CrAlB [Cmcm], no spin by r²SCAN → formation energy -0.33 eV per atom
Li2CeF6 [P-31m] by r2SCAN+rVV10 → formation energy -3.66 eV per atom
Li2WO4 [#13] by r²SCAN → formation energy -2.40 eV per atom [expt.: Li2WO4 (R-3): formation enthalpy = -2.373 eV/atom]
ordered PdIn0.5Al0.5 [#123] by r²SCAN → formation energy -0.73 eV per atom
Zr3F11 [C2] by r²SCAN → formation energy -3.90 eV per atom
KPS3 [#161] by r2SCAN+rVV10 → formation energy -0.71 eV per atom
CdIn2Se4 [P-42m] by HSE06+D3 → formation energy -0.67 eV per atom
WNiB2 [#51] by r²SCAN → formation energy -0.23 eV per atom